Calculated properties

According to RPBE, Bi_Ge–Si_Ge in diamond-cubic germanium (Fd-3m) (C3v-symmetric defect of charge +1, computed at the measured unit-cell dimensions) has a mean bond length d_Si–Ge from the defect Si to its 3 nearest Ge atoms (64-atom host supercell, 1×1×1 k-mesh) of 2.383 Å.